PBEsol run on SrLa3Rh8 (space group R3m), neutral Rh vacancy (site 4 of 4), 36-atom cell finished: density of states N(E) averaged over approximately EF ± 0.4 eV = 0.769 states/eV per atom
r2SCAN+SOC run on hexagonal Y5Sb3 (space group P63/mcm, no. 193), As_{Sb} defect, 1/12 substitution finished: density of states N(E) averaged over approximately EF ± 0.4 eV = 0.714 states/eV per atom